tetragonal HfMgN<sub>2</sub> (I-42d) was studied in PET-OMAD-S (machine-learned potential), where its cell volume per atom equals 13.9 Å3/atom.
The (100) surface of tetragonal gallium(III) antimonide (GaSb) (I-4m2) (d<sub>slab</sub> = 8.2 Å) was studied in r²SCAN, where its average nearest-neighbor distance equals 2.798 Å, its slab thickness between the outermost nuclei equals 5.649 Å and its closest atom–atom distance equals 2.758 Å.
Within HSE06@PBE, the (110) surface of 3C-SiC (F-43m) (7.7 Å film, hydrogen-capped) is found to have an electron affinity χ of 2.67 eV.
A Bi dopant on a S site (next to 3 Ti) in trigonal SnTiS<sub>4</sub> (P-3m1) (-1.2% biaxial strain in the (0001) plane, 1/16 doping) was studied in PBE (remark: doubtful: it includes the strain energy of another functional's geometry), where its substitutional energy equals 2.09 eV.
A thin film exposing the (110) face of RhMg (around 11 angstroms thick, outermost rhodium swapped out for iridium) was studied in PBEsol, where its N(E) within ~0.2 eV of E<sub>F</sub> equals 0.962 states/eV per atom.
Within PET-OMAD-S (machine-learned potential), cubic Cd<sub>4</sub>AuAg<sub>3</sub>Sb<sub>4</sub> (P-43m) is found to have a formation enthalpy of -0.01 eV atom⁻¹.
Within SevenNet-0 (machine-learned potential), P substituting for C (site 3 of 4) in Zr2Ta5C7 (C2/m) (1 in 21) is found to have a substitutional energy of 0.46 eV.
monoclinic PdRuLa<sub>7</sub>Te<sub>2</sub> (Cm) was studied in r2SCAN+rVV10 (remark: doubtful: the average over energy may be far from the value at the Fermi level itself, and can even change the other way), where its N(E) within ~0.4 eV of E<sub>F</sub> equals 0.920 states/eV per atom.
Within PBE, orthorhombic MnNb<sub>2</sub>TiP<sub>2</sub> (Pmn2<sub>1</sub>) (remark: doubtful: it includes the strain energy of another functional's geometry) is found to have a formation enthalpy of -0.88 eV atom⁻¹.
cubic stannic sulfide (SnS<sub>2</sub>) (Fd-3m) was studied in PBE (remark: doubtful: it includes the strain energy of another functional's geometry), where its formation enthalpy equals -0.37 eV atom⁻¹. In the lab, SnS2 (hexagonal, P-3m1) shows a formation enthalpy of -153.6 kJ/mol (298.15 K).
Within PBE, a two-dimensional crystal of hexagonal TiSSe (P6<sub>3</sub>mc) (3 monolayers) (remark: doubtful) is found to have a VBM depth below vacuum of 6.14 eV.
Within PBE+D3(BJ), a two-dimensional crystal of monoclinic BiSbS<sub>3</sub> (Cm) (1 layer thick) (remark: doubtful) is found to have an electron affinity χ of 5.09 eV.
Within PBE, the rhombohedral ordered Mg<sub>0.5</sub>Zn<sub>0.5</sub>O(10-10) surface (R-3m) (d<sub>slab</sub> = 4.4 Å) is found to have an electron affinity χ of 3.22 eV.
ScCoSi (Fmmm) was studied in PBE, where its N(E) within ~0.4 eV of E<sub>F</sub> equals 0.798 states/eV per atom.
Within r²SCAN, tetragonal ordered Ta<sub>0.5</sub>Nb<sub>0.5</sub>Ga<sub>3</sub> (P4/mmm) is found to have a cell parameter a of 3.789 Å and a c of 8.692 Å.
Within TPSS, the (110) surface of tetragonal lithium indate (LiInO<sub>2</sub>) (I4<sub>1</sub>/amd) (d<sub>slab</sub> = 9.2 Å) (remark: doubtful: it includes the strain energy of another functional's geometry) is found to have a surface energy γ of 1.44 J/m^2.
The (010) surface of Cd4SSe3 (Cm) (6.4 Å film) was studied in PBEsol, where its surface energy γ equals 0.35 J/m^2.
Within PBE+D3(BJ), the (010) surface of In3Ga2As5 (Cm) (8.5 Å film) is found to have an electron affinity χ of 3.89 eV.
A C dopant on a N site (site 1 of 2) in beta-trisilicon tetranitride (C doping level: 3.12%) was studied in PBE, where its cell spin magnetic moment equals 1 μ_B and its maximum site-projected spin moment equals 0.227 μ_B.
Neutral interstitial Si in 6R-calcium disilicide (R-3m) (24-atom supercell, Ca-rich conditions) was studied in PBEsol, where its energy of formation equals 2.51 eV.
A neutral Sb vacancy in β-trilithium antimonide (supercell size: 32 atoms) was studied in HSEsol (remark: doubtful), where its cell spin magnetic moment equals 1 μ_B.
Within PBE, orthorhombic MoWNb (Fmm2) is found to have a N(E) within ~0.2 eV of E<sub>F</sub> of 0.505 states/eV per atom and a Fermi velocity averaged over the Fermi surface of 7.559 10⁵ m/s.
Within PBE+D3(BJ), Sn2Mo2S7Se (P3m1) is found to have a N(E) within ~0.4 eV of E<sub>F</sub> of 0.187 states/eV per atom.
Within PBEsol, monoclinic Ga<sub>3</sub>AlPSb<sub>3</sub> (Pm) is found to have a volumetric mass density of 4.958 g/cm³, an average nearest-neighbor distance of 2.510 Å, a cell parameter a of 7.298 Å, a unit-cell parameter b of 4.215 Å, a c of 7.298 Å and a lattice parameter β (conventional cell) of 109.4 degrees.
A sheet of GeBiSbTe4 (P2/m, no. 10) (1 layer thick) was studied in rev-vdW-DF2, where its formation enthalpy equals -0.10 eV atom⁻¹.
Within PET-OMat-S (machine-learned potential), a S dopant on a Cl site (next to 1 Li) in tetragonal InLiCs<sub>2</sub>Cl<sub>4</sub> (P4mm) (1-in-16 replacement) is found to have a substitutional energy of 3.32 eV.
A neutral Te vacancy (site 4 of 8) in monoclinic ordered Mo<sub>0.25</sub>W<sub>0.75</sub>Te<sub>2</sub> (Pm) (supercell size: 24 atoms) was studied in PBE+D3(BJ), where its N(E) within ~0.4 eV of E<sub>F</sub> equals 0.400 states/eV per atom.
Within PBE, rhombohedral ordered MnS<sub>0.5</sub>Te<sub>0.5</sub> (R3m) is found to have a formation enthalpy of -0.24 eV atom⁻¹.
The (010) surface of cotunnite (PbCl2) (Pnma) (9.0 Å film) was studied in PBEsol, where its VBM depth below vacuum equals 7.03 eV.
α-ZrSi (Pnma) was studied in r²SCAN, where its N(E) within ~0.4 eV of E<sub>F</sub> equals 0.279 states/eV per atom.
the tetragonal ordered Mg<sub>0.2</sub>Hg<sub>0.8</sub>S(100) surface (I-4m2) (d<sub>slab</sub> = 8.3 Å) was studied in PBEsol, where its surface energy γ equals 0.29 J/m^2.
A neutral N interstitial in NiAl7 (P-1) (32-atom cell, Ni-rich) was studied in PBE (remark: doubtful: it includes the strain energy of another functional's geometry), where its energy of formation equals -0.72 eV.